First-principles data

We ran harmonic transition-state theory on optB88-vdW//rev-vdW-DF2 on the reaction Ru(cymene)(chd)* → Ru(cyclo[CH2CHCHCHCHCH])(cymene)* + H* on Ru(10-11) (chd: 1,3-cyclohexadiene, cymene: p-cymene) (remark: the same calculation in rev-vdW-DF2 missed its lab check on barriers; an adsorbate's ring lies on the surface, and has nearly left its metal; a lower path, on which other bonds change too, may exist) and found that its log10(k_rev/s⁻¹) at 300 °C, per site at unit coverages is -21.4.

When SiH3CH3* dissociation to SiH2CH3* + H* over Si-precovered, Si-terminated NbSi2(10-12) (13.7 adatoms/nm²) (slab area 1.53 × 10⁻¹⁴ cm² per cell) is calculated with harmonic transition-state theory on RPBE//rev-vdW-DF2 (remark: the layer has a lower arrangement that the search missed), the log10(k_rev/s⁻¹) at 300 °C, per site at unit coverages is -2.4 and the log10 of the reactive uptake coefficient per gas-surface collision at T = 300 °C is -12.6.

When CH3NCH2CH(CH3)O* → CH3CHCH2NCH3* + O*, Al/Cu-terminated θ-CuAl2(101) is calculated with harmonic transition-state theory on optB88-vdW//rev-vdW-DF2 (remark: the same calculation in rev-vdW-DF2 missed its lab check on barriers; the surface itself rearranges), the log10(k_rev/s⁻¹) at 300 °C, per site at unit coverages is -0.8.

We ran harmonic transition-state theory on RPBE//rev-vdW-DF2 on the reaction cyclo[CH(O)CHCHCHCH]* → (Cp)* + O* on Rh(111) precovered with 9.9 O per nm² (1.01 nm² cell) (remark: the layer rearranges into a higher form than its reference, and a lower one may exist; the search may have missed a lower arrangement of the layer) and found that its log10(k_rev/s⁻¹) at 300 °C, per site at unit coverages is 0.8.

We ran harmonic transition-state theory on RPBE//rev-vdW-DF2 on the reaction H2O2* → 2 OH* on Ir(111) precovered with 1.9 (EtCp) per nm² (1.61 nm² cell) and found that its log10(k_rev/s⁻¹) at 300 °C, per site at unit coverages is -6.7.

We ran harmonic transition-state theory on optB88-vdW//rev-vdW-DF2 on cleavage of CO2* into CO* and O* on NiSi(111) with Ni/Si termination and 8.6 preadsorbed CO per nm² (slab area 1.16 × 10⁻¹⁴ cm² per cell) (remark: the same calculation in rev-vdW-DF2 missed its lab check on clean surfaces' barriers; the layer rearranges into a higher form than its reference, and a lower one may exist; the surface itself rearranges) and found that its log10(k_rev/s⁻¹) at 300 °C, per site at unit coverages is 6.3.

We ran harmonic transition-state theory on optB88-vdW//rev-vdW-DF2 on the reaction MoCpN* → Mo(Cp)* + N* on Mo(110) (remark: the same calculation in rev-vdW-DF2 missed its lab check on barriers; an adsorbate's ring lies on the surface, and has nearly left its metal) and found that its log10(k_rev/s⁻¹) at 300 °C, per site at unit coverages is 7.8.

When the reaction Si3H8* → SiH3SiH2SiH2* + H* on Co/Si-terminated CoSi(100) precovered with 3.4 CO per nm² (1.17 nm² cell) is calculated with harmonic transition-state theory on r²SCAN+rVV10//rev-vdW-DF2 (remark: the same calculation in rev-vdW-DF2 missed its lab check on clean surfaces' barriers; an adsorbate has partly split; the slab's lower magnetic state isn't used), the log10(k_rev/s⁻¹) at 300 °C, per site at unit coverages is 5.5.

When the Si3H8* → SiH3SiHSiH3* + H* step on IrSi(011) with Si termination, axes b < a < c, and 8.9 Cl per nm² preadsorbed (slab area 1.57 × 10⁻¹⁴ cm² per cell) is calculated with harmonic transition-state theory on rev-vdW-DF2 (remark: this method missed its lab check on clean surfaces' barriers; the layer rearranges into a higher form than its reference, and a lower one may exist), the log10(k_rev/s⁻¹) at 300 °C, per site at unit coverages is 0.5.

When the reaction SiBr* + H* → HBr* + Si* on Si/Ti-terminated C54-TiSi2(131) (axes a < b < c) is calculated with harmonic transition-state theory on r²SCAN+rVV10//rev-vdW-DF2 (remark: the same calculation in rev-vdW-DF2 missed its lab check on barriers; the saddle is mainly another motion than the bond's breaking), the log10(k_rev/s⁻¹) at 300 °C, per site at unit coverages is 12.1.

When the reaction SiBr2I2* → SiBr2I* + I* on Si-terminated ZrSi2(021) (axes c < a < b) is calculated with harmonic transition-state theory on RPBE//rev-vdW-DF2, the log10(k_rev/s⁻¹) at 300 °C, per site at unit coverages is 1.6 and the log10 of the reactive uptake coefficient per gas-surface collision at T = 300 °C is -6.7.

We ran harmonic transition-state theory on optB88-vdW//rev-vdW-DF2 on the elementary step Al(CH3)2Cl* → Al(CH3)2* + Cl* on NiAl(110) (Al/Ni termination, Ni precoverage 22.4 nm⁻²) (slab area 0.94 × 10⁻¹⁴ cm² per cell) (remark: the same calculation in rev-vdW-DF2 missed its lab check on clean surfaces' barriers; an adsorbed state may be short-lived; the surface itself rearranges; the layer rearranges into a lower form than its reference; the layer rearranges into a higher form than its reference, and a lower one may exist) and found that its log10(k_rev/s⁻¹) at 300 °C, per site at unit coverages is 8.8.